DFT results

Within DFT-r2SCAN, CsRbN6 (R-3m) is found to have a formation energy from the elements of -0.2 eV/atom.
Within r2SCAN+rVV10, NiCaN (P4/mmm) is found to have a formation energy from the elements of -0.8 eV/atom.